* Ba2SeTe (R-3m), (11-20) surface, 19.0 Å film: PBEsol ionization potential 3.97 eV